a-SiO2 (4.1 OH/nm²), reaction O-H* + Hf(OiPr)4 → O-Hf(OiPr)3* + iPrOH (Hf(OiPr)4 = tetraisopropoxohafnium) at a full inhibitor layer of bis(dimethylamino)dimethylsilane (bound by SiMe2(NMe2)2 + H* → SiC4H12N* + C2H7N; 2.1 per nm²), at a gas pressure of 10 Pa, in a 1.45 nm² simulation cell by transition-state theory on r2SCAN+rVV10 (remark: not checked against measurements; an unconfirmed saddle; one patch of a glass that a learned potential made; the separated products may be too high; the slab has a lower form; with estimated vibrations) -> log10(r_net / s⁻¹) per site at 150 °C, competing reactions neglected -2.6, log10(r_net / s⁻¹) per site at 250 °C, competing reactions neglected -3.1, log10(r_net / s⁻¹) per site at 350 °C, competing reactions neglected -3.3